First-principles data

With r2SCAN, we obtain for BaSrZr2O6 (space group R3m) (at 5 GPa) a volume per atom of 14.2 Å³/atom.
Calculations on Al<sub>3</sub>In<sub>2</sub>P<sub>5</sub> (space group R3m) (-1% biaxial strain parallel to (0001)) with PBEsol yield a harmonic average of the effective mass of holes over crystal directions of 0.306 m_e, an E(ε) − E(0) of 2.358 meV per atom and an avg. in-plane stress (+ = tension) of -1.685 GPa.
Calculations on Al<sub>2</sub>Cu<sub>3</sub>Zn (space group Imma) (-3.6% equibiaxial strain in (001), other strain components zero) with r2SCAN yield an electronic density of states near the Fermi level (within about 0.4 eV) of 0.155 states/eV per atom and an avg. in-plane stress (+ = tension) of -14.81 GPa.
Calculations on S<sub>3</sub>Sr (space group Aea2) (+2.4% biaxial strain parallel to (001)) with HSE06 yield a d<sub>max</sub> from Sr to its first coordination shell of 3.590 Å and an ε<sub>zz</sub> (z normal to the (001) plane) of -2.137 %.
Calculations on TiPdAl (space group P63/mmc) with EAM (force field) yield a lowest Γ-point phonon frequency excluding acoustic modes (imaginary reported as negative) of -31.52 1/cm.
With LDA, we obtain for CrMoN<sub>2</sub> (space group P4/mmm) (pressurized to 3 GPa) a magnetic moment per atom of 0.44 μB per atom.
With r2SCAN, we obtain for Ru<sub>2</sub>S<sub>6</sub>Sr (space group P-31m) a median optical transition energy of 2.346 eV.
With HISS, we obtain for C<sub>4</sub>H<sub>6</sub>N<sub>6</sub>O<sub>3</sub> (space group C2/c) (-1.2% biaxial strain parallel to (001)) a calculated minimum vertical band gap of 3.835 eV.
With EAM (force field), we obtain for AgCu<sub>6</sub>Ni (space group Pmm2) (+2% equibiaxial strain in (010), other strain components zero) an E(ε) − E(0) of 7.918 meV per atom and an avg. in-plane stress (+ = tension) of 4.690 GPa.
With LDA, we obtain for Ga<sub>2</sub>PdPtTi<sub>2</sub> (space group P-6m2) (remark: doubtful: it includes the strain energy of another functional's geometry) a formation energy per atom of -0.78 eV/atom.
With LDA, we obtain for NbSe<sub>2</sub> (space group P6<sub>3</sub>mc) (uniaxial strain ε = +1% along [11-20]) an electronic density of states near the Fermi level (within about 0.4 eV) of 0.747 states/eV per atom.
Calculations on C<sub>2</sub>Cl<sub>4</sub>N<sub>3</sub>P (space group Cmcm) with HSE06+D3(BJ) yield a calculated VBM–CBM gap of 4.85 eV.
With r2SCAN, we obtain for C<sub>2</sub>KO<sub>6</sub>Sc (space group R-3) (same cell size and shape as KTlC<sub>2</sub>O<sub>6</sub>) a strong-absorption edge at α = 10 × 10⁴ cm⁻¹ of 5.152 eV, a reflectance at 589 nm of 6.550 %, an index of refraction n for 589 nm light of 1.688, an extinction coefficient at 589 nm of 0.000, an index of refraction n for 193 nm light of 1.897 and an extinction coefficient at 193 nm of 0.912.
With rev-vdW-DF2, we obtain for Br<sub>6</sub>Ge<sub>2</sub>Pb (space group C2/m) (remark: doubtful) a harmonic average of the effective mass of holes over crystal directions of 1.082 m_e.
With PBEsol, we obtain for epsilon carbide (CFe<sub>3</sub>) (-2.25% biaxial strain parallel to (0001)) an E(ε) − E(0) of 11.27 meV per atom and an avg. in-plane stress (+ = tension) of -8.704 GPa.
With r2SCAN+D3(BJ), we obtain for C2H12Al2N2 (space group P21/c) a formation energy per atom of -0.17 eV/atom.